1. wurtzite AlN (space group P63mc), C on N's site, charge 0, spin 1/2, about Cs symmetry, nucleus: Al with 3 N at 1.89 Å and 1 C at 1.93 Å, 1.93 Å from the atom with the most spin: r²SCAN on HSE06 geometries (remark: the isotropic part lacks core polarization) a_iso(²⁷Al) -24.9 MHz, axial hyperfine coupling constant b of ²⁷Al with A∥ = a + 2b 0.90 MHz
2. a-SiO₂ (4.1 OH/nm²), surface O atom (bonded to Si, and to C of the adsorbate; 0.4 Å below the adsorbate-free surface's top heavy atom) beside reacted CF2 (inserted into a surface Si-O bond), θ = 0.69 nm⁻²: PBEsol ΔSCF on r²SCAN+rVV10 geometries (remark: its lab check passed, but had no case like this; one small patch, and a learned potential made the glass; the surface is metastable, as it has a lower form; other products may be lower) EB(O 1s) (adsorbate-free surface E_vac = 0, calibrated to one experimental line) 538.72 eV, O 1s relative binding energy (substrate line set to zero) 0.56 eV
3. bare Co(0001), reaction MoF6 → MoF5* + F*, 0.84 nm² cell, gas at 10 Pa: transition-state theory on rev-vdW-DF2//r²SCAN+rVV10 (remark: this method missed its lab check on sticking probabilities; other bonds change too; the product can fall back, so it assumes a further step that takes 1 s) log10 of the net rate per site in s⁻¹ at 150 °C, ignoring competing reactions 1.4, log10 of the net rate per site in s⁻¹ at 250 °C, ignoring competing reactions 0.2, log10 of the net rate per site in s⁻¹ at 350 °C, ignoring competing reactions -1.9, log10 of the net rate per site in s⁻¹ at 450 °C, ignoring competing reactions -3.3
4. gas-phase dissociation Zr(MeCp)Me → ZrMe + MeCp: r²SCAN-D4//ωB97X-D3(BJ) (remark: not checked against measurements; a ground state's spin is unsure) BDE at 0 K 4.40 eV
5. HF-induced Si–Si bond breaking in the water-solvated silicon model cluster SiH₃-SiH₃, microsolvated by 3 extra waters, 1 mol/L etchant, associative route: ωB97M-V/SMD//B3LYP-D4 (remark: this method missed its lab check; the change with temperature is unreliable) Gibbs free energy barrier at 80 °C (largest rise from the reactants or any preceding minimum) 116.7 kJ/mol, log10(k_Eyring/s⁻¹) per bond at 80 °C with 1 mol/L etchant -4.4
6. bare Cu2O(111), ordered monolayer of the thiol C6H5F9S (R-SH → RS* + H*, R = 1H,1H,2H,2H-perfluorohexyl, H* on a surface anion): rev-vdW-DF2 (remark: this kind of calculation missed its lab check; a non-stoichiometric surface may be more stable; at one density or more, includes a rearrangement of the surface) grafting density σ with minimum energy per molecule (σ = 1.61, 2.15 or 3.23) 1.61 molecules/nm²
7. amorphous Al2O3 with 7.2 OH per nm², carrying the product of MoCl5 → MoCl4* + Cl* (with one of the surface's O pulled off it and onto the Mo in the product's settled form, so that the unit has no bond to the surface), H2 adsorbed, lateral cell area 1.11 nm², under 10 Pa of gas: transition-state theory on HSE06-D3(BJ)//r²SCAN+rVV10 (remark: not checked against measurements; one patch of a glass that a learned potential made; the precursor's own reaction is doubtful; the slab has a lower form) common logarithm of the fraction of sites occupied by the intact molecule at equilibrium at 250 °C, disregarding reactions -6.8
8. amorphous InGaZnO₄ cooled from the melt at 270 K/ps, In atom (with a share of the trapped electrons; neighbours O at 2.16, 2.22, 2.23 and 2.34 Å; nearest metal Zn at 2.61 Å; 1.88 Å from the defect) at an O vacancy holding one H (charge -1; as H on metal; the missing O was bonded to 2 In and 1 Ga; nearest metals Zn at 1.5 Å, In at 1.9 Å, Zn at 2.1 Å, Zn at 2.6 Å and Ga at 3.0 Å): LAK on r²SCAN geometries (remark: such values missed their lab check, which had only other elements; a learned potential made the glass; metals trap two of the electrons, and in HSE06 such forms are almost never as stable as charge +1; includes a lasting rearrangement of the glass) ¹¹⁵In nuclear quadrupole coupling constant (C_Q) -391 MHz, electric-field-gradient (EFG) asymmetry η 0.47
9. gaseous PdF2, name: palladium difluoride: CCSD(T)//ωB97X-D3(BJ) (remark: not checked against measurements; a ground state's spin is unsure) vertical ionisation energy (VIE) 11.74 eV, first adiabatic ionization energy 11.56 eV, vertical electron affinity 3.27 eV, adiabatic EA 3.52 eV
10. the gas-phase reaction ZrEt4 + NH3 → ZrEt3(NH2) + C2H6: transition-state theory on PBE0-D3(BJ) (remark: not checked against measurements; the barrier from the reactants' complex may be much higher) log10 of the effective first-order rate constant in s⁻¹ for 100 Pa of coreactant at 200 °C -0.6, log10 of the effective first-order rate constant in s⁻¹ for 100 Pa of coreactant at 300 °C -0.2, log10 of the effective first-order rate constant in s⁻¹ for 100 Pa of coreactant at 400 °C 0.1
11. V single atom on defective free-standing 1H-MoS₂ monolayer with a four-atom vacancy (1 Mo + 3 neighbouring S) cut from the upper side, at the first-order saddle point of the penetration path: r²SCAN+rVV10 (remark: the top is a crossing of two electronic states) Δz from the sheet mid-plane (positive upward) 0.05 angstrom, QTAIM charge of V 1.18 e, local magnetic moment on the V atom from Hirshfeld partitioning 1.04 μB, total magnetic moment 1 μB, shortest V–S distance d_min 2.25 angstrom, shortest V–Mo distance d_min 2.69 angstrom
12. 4H-SiC (space group P63mc), W on Si's site, 4H polytype, charge -1, spin 3/2, on the hexagonal site of Si, about C3v symmetry, nucleus: C with 3 Si at 1.85 to 1.86 Å and 1 W at 2.03 Å, 2.03 Å from the atom with the most spin, mean of 3 alike: r²SCAN on HSE06 geometries Voronoi atomic spin population ρ 0.073 electrons
13. gaseous SrMe2⁺, doublet, cation of: dimethylstrontium: ωB97X-D3(BJ) Hirshfeld partial charge on strontium 1.15 e, least positive methyl ligand charge (Hirshfeld) -0.34 e, max. Hirshfeld charge on one Me ligand 0.19 e, Hirshfeld atomic spin population of strontium 0.10, lowest Hirshfeld spin population among the CH3 ligands 0.02, highest Hirshfeld spin population among the methyl ligands 0.88
14. AlSb, Al-site W (W_Al): DD-RSH-CAM (remark: unreliable, as a larger cell changes the relaxation energy greatly) average phonon energy ⟨ħω⟩ for electron trapping at a defect of charge +1 23 meV
15. the reaction Al(C2H5)2(acac)* → Al(C2H5)2* + acac* on Al/Rh-terminated RhAl(110), acac: acetylacetonate: harmonic transition-state theory on r²SCAN+rVV10//rev-vdW-DF2 (remark: the same calculation in rev-vdW-DF2 missed its lab check on barriers; only an estimate, as no saddle converged) log10 of the forward rate constant in s⁻¹ at 200 °C 0.5, log10 of the forward rate constant in s⁻¹ at 300 °C 3.0, log10 of the forward rate constant in s⁻¹ at 400 °C 4.7, log10 of the reverse rate constant in s⁻¹ at 300 °C, per site at unit coverages 8.1, log10 of the reaction probability per gas-surface collision at 300 °C -0.9
16. zinc-blende SiGe, Si-site Co (Co_Si), ordered alloy, total magnetic moment 1 μB for q = 0 and 2 μB for q = -1: HSE (remark: may be a broken-symmetry spin state; such values missed their lab check) relaxation energy in charge state 0, from the equilibrium geometry of charge state -1 0.06 eV, Huang–Rhys S of the final charge state 0 after a vertical transition at the geometry of charge state -1 4.8, effective harmonic phonon energy of the q = 0 potential energy curve in the 0/-1 configuration coordinate diagram 13 meV, relaxation energy in charge state -1, from the equilibrium geometry of charge state 0 0.08 eV, Huang–Rhys S of the final charge state -1 after a vertical transition at the geometry of charge state 0 6.0, effective harmonic phonon energy of the q = -1 potential energy curve in the 0/-1 configuration coordinate diagram 14 meV